At the DFT-PBEsol level, PtNiCoFe (Pm, #6) (m/n superlattice, m = 2, n = 2) shows a formation energy from the elements of -0.1 eV/atom.
According to DFT-HSE06, ZrTl3Cd3 (R3m) (2 + 2 superlattice) has a formation energy from the elements of 0.0 eV/atom.
At the PET-MAD-S 1.6 (machine-learned potential) level, Hf6GeBi2 (P-6, #174) shows a formation energy from the elements of -0.3 eV/atom.
According to DFT-HSE06, NbPt2 (Immm) (remark: doubtful: it includes the strain energy of another functional's geometry) has a formation energy from the elements of -0.9 eV/atom.
At the DFT-PBEsol level, Hg4SrBi2 (R-3m) shows a formation energy from the elements of -0.3 eV/atom.
At the PBEsol+D3(BJ) level, beta-CuCNS (R3m) (remark: doubtful: it includes the strain energy of another functional's geometry) shows a formation energy from the elements of 0.3 eV/atom.
According to DFT-PBEsol, La4Se3S3 (P-1) (2 + 2 superlattice) has a formation energy from the elements of -2.1 eV/atom.
According to DFT-PBEsol, BiPt2BaSb (P21/m, #11) has a formation energy from the elements of -0.7 eV/atom.
At the DFT-PBEsol level, Mo3Ta (P4/mmm, #123) shows a formation energy from the elements of -0.1 eV/atom.
According to DFT-r2SCAN, AlNiCuB2 (Cmmm, #65) (m/n superlattice, m = 2, n = 2) has a formation energy from the elements of 0.0 eV/atom.
According to DFT-r2SCAN, Cd2MgSe2Te (Imm2) has a formation energy from the elements of -0.9 eV/atom.
According to DFT-r2SCAN, Au2NiGa (I4/mmm) (remark: doubtful: it includes the strain energy of another functional's geometry) has a formation energy from the elements of 0.0 eV/atom.